Simulation summary

a mean-field microkinetic model on r2SCAN+rVV10//rev-vdW-DF2 (worse than guessing on published processes) gives thermal ALD of RuSi on Ru/Si-terminated CsCl-type RuSi(110) from RuH2(PF3)4, then SiH4 (doses: 10 Pa for 2 s then 100 Pa for 10 s, with 5 s purges) (remark: this model missed its lab check; growth from the precursor alone may be false; no growth of RuSi, with solid SiP favoured; that may be false, as this functional puts deposition too far uphill) a net growth per cycle (GPC) of Ru at 100 °C of 0.00 atoms/nm² and a net growth per cycle (GPC) of Si at 100 °C of 0.00 atoms/nm². r2SCAN+rVV10 predicts that rock salt Zn0.67Mg0.33O with Be on 16.7% of the cation sites (stress-free, one quasi-random Zn24Mg16Be8O48 cell) has a mean Bader net atomic charge on zinc of 1.32 e, a mean Bader net atomic charge on magnesium of 1.75 e, a mean Bader net atomic charge on beryllium of 1.76 e and a mean Bader net atomic charge on oxygen of -1.54 e. RPBE//rev-vdW-DF2 gives SiCl2CH3_ad → CH3_ad + SiCl2_ad on ZrSi2(021) (Si-term., c < a < b) (remark: not checked against measurements) a reaction energy for separately adsorbed reactants and products of -0.22 eV. transition-state theory on HSE06-D3(BJ)//r2SCAN+rVV10 gives the ligand transfer F* + Si(CH3)4 → CH3* + SiF(CH3)3, which hands CH3 to a top Si atom (originally bonded to 3 O and 1 F) on amorphous SiO2 film surface carrying 4.1 fluorine atoms per nm² (surface area of 1.45 nm² per cell) (remark: r2SCAN+rVV10 missed its lab check on barriers; one patch of a glass that a learned potential made) a log10 of the first-order rate constant in s⁻¹ for reaction of the adsorbed reactant at 150 °C of -19.7, a log10 of the first-order rate constant in s⁻¹ for reaction of the adsorbed reactant at 250 °C of -13.6 and a log10 of the first-order rate constant in s⁻¹ for reaction of the adsorbed reactant at 350 °C of -9.5. B2GP-PLYP-D3(BJ)//ωB97X-D3(BJ) gives the gas-phase dissociative ionization e⁻ + LaH(OMe)2 → La(OMe)2⁺ + H + 2 e⁻ (remark: not checked against measurements) a 0 K thermochemical threshold energy of 7.45 eV. DFT (r2SCAN) predicts that the N-for-O substitution in amorphous In-Ga oxide with 1 In to every 2 Ga (charge +1, as N bonded to an O, with O bonded to Ga at 1.92 Å, Ga at 2.04 Å, and N bonded to Ga at 1.95 Å, Ga at 2.06 Å, In at 2.21 Å) (remark: a learned potential made the glass) has a bond length d(O-N) of 1.529 angstrom, an ω_max of the defect (harmonic, host fixed) of 783 1/cm, a Bader charge q_Bader of that O of -0.93 e and a Bader charge q_Bader of that N of -0.88 e. DFT (r2SCAN) predicts that a Zn atom (bonded to 4 O; 3.84 Å from the defect) at an O vacancy (charge 0; the missing O was bonded to 2 In, 1 Ga and 1 Zn; nearest metals Ga at 1.6 Å, In at 1.9 Å, Zn at 2.0 Å, In at 2.3 Å and In at 3.6 Å) in amorphous InGaZnO4 cooled from the melt at 270 K/ps (remark: such values missed their lab check; a learned potential made the glass) has a ⁶⁷Zn C_Q of 24.3 MHz and an electric-field-gradient (EFG) asymmetry η of 0.46. rev-vdW-DF2 on r2SCAN+rVV10 geometries gives the reaction Si-O + H2O → Si-OH + H-O of one molecule with one Si-O bond in amorphous Zn2SiO4 (at one 1.65 Å bond picked as typical, with the attacked Si bonded to 4 O, and the leaving O to 1 Si and 2 Zn at angles of 117° and 134° to the bond) (remark: barely checked against measurements; a learned potential made the glass; other bonds change too; probably about 0.2 eV too low, to judge by coupled cluster on molecules; the search is unsure in glasses with a metal; the highest of 2 saddles; includes the molecule's move from another atom, where it may react more easily) a barrier to reaction from the molecule's energetically most favourable state beside the bond of 1.90 eV. r2SCAN molecular dynamics predicts that the recoil ejection of SiH2 from the surface of Si(111), with one H on each top Si atom, then modified (added H: 3.5 per nm²) (single trajectory, recoil energy 6.554 eV, whole SiH2 group kicked along the outward surface normal, 2 Si–Si bonds to the surface, group's Si atom 0.94 Å below the topmost atom, 1.15 nm² cell, 0 K) has a net spin moment inside the atomic spheres of the SiH2 at 8.37 fs of 0.00 Bohr magnetons, a net spin moment inside the atomic spheres of the SiH2 at 17.48 fs of 0.00 Bohr magnetons, a net spin moment inside the atomic spheres of the SiH2 at 28.77 fs of 0.00 Bohr magnetons, a net spin moment inside the atomic spheres of the SiH2 at 43.73 fs of 0.00 Bohr magnetons, a net spin moment inside the atomic spheres of the SiH2 at 65.55 fs of 0.00 Bohr magnetons and a net spin moment inside the atomic spheres of the SiH2 at 94.15 fs of 0.00 Bohr magnetons. rev-vdW-DF2//r2SCAN+rVV10 predicts that the reaction 1/2 O2(g) → O(surface) on clean TiN(100) surface after uptake of 11.2 O atoms/nm² (surface area of 0.71 nm² per cell) (remark: not checked against measurements; a rebuilt layer, which a real surface needn't reach; the slab may be too thin) has an average reaction energy from zero to this coverage of -3.03 eV and an interval-averaged reaction energy (coverage from 8.4/nm² to the current coverage) of -2.73 eV. HSE06 ΔSCF predicts that a Si atom (bonded to 3 O at 1.62 to 1.65 Å and 1 Si at 2.62 Å; 1.4 Å from the defect's centre; 3.3 Å into the amorphous SiO2 from the interface) at an O vacancy (charge 0; 3.0 Å into the amorphous SiO2 from the interface) in a stack of SiO2 on the (001) surface of Si0.75Ge0.25 constrained in plane to the silicon lattice (remark: atoms' shifts narrowly missed their lab check; one small model of the interface; the alloy is an ordered stand-in; the frozen core made Si's shifts 12% too large in test molecules) has a ΔE_B(Si 2p) relative to the same atom in the defect-free system of -0.65 eV. HISS predicts that a Si dangling bond (backed by three C) with added F near the interface of SiO2 on the polar faces of 4H-SiC (model 2) (0.8 Å into the 4H-SiC from interface 1, the Si face, (0001), of 4H-SiC against SiO2) (remark: one site in one model; the site was built around H, so may be tight; a lower structure may be missing; not checked against measurements) has an E_b(F) at constant q = 0 (vs. free F atom, E_b > 0 means bound) of 6.17 eV, a binding energy of F relative to the gas-phase atom (Fermi energy at the valence-band maximum of 4H-SiC, positive if favourable) of 4.09 eV, an energy gain on capture of a neutral F atom from vacuum (Fermi level at the centre of the 4H-SiC gap, positive if exothermic) of 5.93 eV and a binding energy relative to an isolated F atom with the Fermi level at the conduction band minimum of 4H-SiC (positive = bound) of 5.93 eV. DFT (r2SCAN) predicts that a Ga atom (bonded to 4 O; 3.73 Å from the defect) at an O vacancy (charge 0; the missing O was bonded to 3 Ga; nearest metals Ga at 1.3 Å, Ga at 1.8 Å, Ga at 1.9 Å, Ga at 3.2 Å and Ga at 3.4 Å) in amorphous-phase Ga2O3 (remark: such values missed their lab check; a learned potential made the glass; includes a lasting rearrangement of the glass) has a ⁷¹Ga quadrupole coupling constant (C_Q) of -18.5 MHz and an electric-field-gradient (EFG) asymmetry η of 0.56. RPBE gives a single Co adatom on 3% biaxially tensile-strained Cu(100) (remark: the same calculation in r2SCAN+rVV10 missed its lab check on metal adatoms) an E_ad, free-atom reference (negative for exothermic adsorption) of -2.689 eV. r2SCAN-D4//ωB97X-D3(BJ) predicts that the gas-phase dissociative electron attachment e⁻ + POCl2 → PCl2⁻ + O (remark: not checked against measurements) has a 0 K thermochemical threshold energy of 3.60 eV. CCSD(T)//ωB97X-D3(BJ) gives gaseous Mo(CO)(PH3) (name: carbonyl(phosphine)molybdenum) (remark: not checked against measurements) an E(neutral) − E(anion) at the rearranged anion geometry of 2.16 eV. r2SCAN+rVV10 gives antipolar orthorhombic (Pbca) Hf0.5Zr0.5O2 with La on 12.5% of the cation sites, Ge on 6.25% of the cation sites and compensating vacancies on 3.12% of the O sites (stress-free, one quasi-random Hf13Zr13La4Ge2O62 cell) (remark: not checked against measurements) a min(a_pc, b_pc, c_pc) of 5.087 angstrom, an intermediate-length cell edge in the pseudocubic setting of 5.145 angstrom and a max(a_pc, b_pc, c_pc) of 5.264 angstrom. LDA + Landauer transport gives manganese replacing ruthenium at a Σ5 (310)[001] symmetrical tilt boundary in CsCl-structured RuAl (with 3.55 solute atoms per square nanometre) (remark: the same calculation in r2SCAN missed its lab check on pure metals' clean boundaries; what a magnetic solute adds depends strongly on the functional; may not be converged) an impurity-induced excess boundary resistance (resistance × area) of -0.040 fΩ m², a specific resistance (resistance × area) of 2.18 fΩ m², an electron reflection coefficient R (mean) of 74.1 % and a Landauer–Büttiker conductance per unit area of 0.3402 ×10¹⁵ S/m². B3LYP-D4/C-PCM with no outer waters gives aqueous [Hf(SO4)2(H2O)4] (dodecahedral, singlet, ligand bound by 4 sulfuryl O; ligand, in any protonation state: sulfate) a shortest bond length from Hf to the ligand's sulfuryl O of 2.167 Å, a longest bond length from Hf to the ligand's sulfuryl O of 2.212 Å, a shortest Hf–OH2 bond length of 2.208 angstrom and a longest Hf–O(aqua) distance of 2.274 angstrom. r2SCAN+rVV10 gives the reaction N-H* + Ru(tmm)(CO)3 → N-Ru(CO)3(tmm·H)* (Ru(tmm)(CO)3 = tricarbonyl(trimethylenemethane)ruthenium) on amorphous Si3N4 bearing 4.3 fluorine atoms and 4.3 NH groups per square nanometer (A = 1.16 nm² per cell) (remark: its edge-sharing tetrahedra may be unusually reactive; one patch of a glass that a learned potential made; the slab has a lower form) a length of the new H-C bond in the product of 1.09 angstrom and a length of the new Ru-N bond in the product of 2.15 angstrom. hybrid DFT (HSE06) predicts that interstitial H near the interface of amorphous HfO2 on amorphous Al2O3 (2.3 Å into the amorphous HfO2 from interface 2, bonded to 1 O at charge +1, bonded to 2 Hf at charge -1) (remark: one site in one model; shallow levels aren't counted; its depth differs with its charge) has a stable charge state at the a-HfO2 VBM of 1 e and a stable charge state with the Fermi level at the conduction band minimum of a-HfO2 of -1 e. r2SCAN + transition-state theory gives missing oxygen atom in amorphous In-Ga-Zn oxide with In, Ga and Zn in the atomic ratio 1:2:1 (mean of the samples) (remark: a learned potential made the glass; not checked against measurements) a log10 D_eff [cm²/s] (T = 100 °C, E_F = CBM, trapping at q = 0) of -22.2, a log10 D_eff [cm²/s] (T = 200 °C, E_F = CBM, trapping at q = 0) of -17.8, a log10 D_eff [cm²/s] (T = 300 °C, E_F = CBM, trapping at q = 0) of -14.9 and a log10 D_eff [cm²/s] (T = 400 °C, E_F = CBM, trapping at q = 0) of -13.0. r2SCAN-D4/SMD//B3LYP-D4 predicts that Si-H bond oxidation by H2O2 in aqueous solution (Si cluster model Si(SiH3)(OH)2-H) (extra explicit H2O: 3, etchant: 1 mol/L, path: alternative to lowest found, mechanism: multistep oxidation) (remark: this method missed its lab check) has an activation free energy at 25 °C (largest rise from the reactants or any earlier minimum) of 59.8 kJ/mol. harmonic transition-state theory on RPBE//rev-vdW-DF2 gives the reaction Rh(acac)3* → Rh(acac)2* + acac* on Si-terminated MnP-type RhSi(011) (axes b < a < c) precovered with 2.5 N(CH3)2 per nm² (1.58 nm² cell, acac: acetylacetonate) (remark: a lower path may have been missed; may be too fast, as any rise to the separated fragments isn't counted; the reactant is unbound in this method, so this means little) a log10(k_f/s⁻¹) at 200 °C of -22.6, a log10(k_f/s⁻¹) at 300 °C of -16.9 and a log10(k_f/s⁻¹) at 400 °C of -12.9. LAK ΔSCF on r2SCAN geometries predicts that an In atom (with a share of the trapped electrons; neighbours O at 2.07, 2.09 and 2.27 Å; nearest metal Zn at 2.45 Å; 4.27 Å from the defect) at interstitial H (charge -1; as a hydroxyl; nearest metals Ga at 2.5 Å, Zn at 2.6 Å, Zn at 2.6 Å, In at 2.6 Å and Zn at 2.7 Å) in a-InGaZnO (In:Ga:Zn = 1:1:4) (remark: not checked against measurements; a learned potential made the glass; it may ionize in a larger cell; metals trap two of the electrons, and in HSE06 such forms are almost never as stable as charge +1; without the cell's charged background, about 0.2 eV higher per unit of positive charge) has an In 3d BE shift vs. mean In BE of the defect-free film of -0.80 eV. ωB97X-D3(BJ) predicts that gaseous MoMeF3⁺ (doublet, cation of: trifluoro(methyl)molybdenum) has a Hirshfeld atomic charge of Mo of 1.20 e, a total Hirshfeld charge of the methyl group of 0.15 e, a min. signed Hirshfeld charge on one F atom of -0.12 e, a highest q_Hirshfeld among the F atoms of -0.10 e, an integrated spin density on the Mo atom (Hirshfeld partitioning) of 0.82 and a Hirshfeld spin population on the methyl ligand of 0.04. rev-vdW-DF2 predicts that Mo(321) with adsorbed OBO (remark: this method missed its lab check) has a formation energy w.r.t. H2O(g) + BH3(g) + H2(g) of -4.89 eV. DFT (LDA) predicts that calcium and zirconium co-doped AlN, hexagonal BN-like polymorph with planarity enforced, 12.5% and 12.5% of cation sites respectively (fully relaxed Al36Ca6Zr6N48 supercell, one special quasi-random structure) (remark: not checked against measurements) has an a-axis length of 3.411 angstrom and a unit-cell parameter c of 4.311 angstrom. r2SCAN+rVV10 gives a self-supporting (110)-cut sheet of orthorhombic HfO2 (polar space group Pmn2_1, No. 31) made up of 5 layers of cations (orientation given for a 3.4 × 5.1 × 3.8 Å bulk cell, each surface with 2 NH in place of 2 O per 47 Å²) (remark: not checked against measurements) an average bond length in cation layer 1 from the surface (averaged over both surfaces) of 2.126 angstrom, an average bond length in cation layer 2 from the surface (averaged over both surfaces) of 2.130 angstrom and an average bond length in cation layer 3 from the surface (averaged over both surfaces) of 2.128 angstrom. DFT (r2SCAN) predicts that w-GaN with 18.8% Si and 6.25% compensating vacancies on the cation sublattice (fully relaxed Ga36Si9N48 supercell, one special quasi-random structure) (remark: the same calculation in r2SCAN+rVV10 missed its lab check) has a high-frequency dielectric constant perpendicular to the c axis of 5.04 and an ε∞ (E ∥ c) of 5.18. hybrid DFT (HSE06) gives a Hf-on-Mg substitution (Hf_Mg) in MgO (Fm-3m) (ground-state structure at each charge state q) (remark: the supercell may bias an open shell's anisotropy; not checked against measurements) a lowest principal value of the elastic dipole tensor for q = +1, E_F = E_VBM (positive = expansive) of 6.9 eV, a median eigenvalue of P_ij for q = +1 and E_F = E_v (positive = lattice expansion) of 9.9 eV and a largest principal elastic dipole component, q = +1, Fermi level referenced to and set at the VBM (positive sign for lattice dilation) of 9.9 eV. B2GP-PLYP-D3(BJ)//ωB97X-D3(BJ) gives the gas-phase dissociative electron attachment e⁻ + IrF(NH2) → IrF + NH2⁻ (remark: not checked against measurements; includes a large, rough spin-orbit shift; a ground state's spin is unsure; spin-contaminated) a 0 K thermochemical threshold energy of 3.09 eV.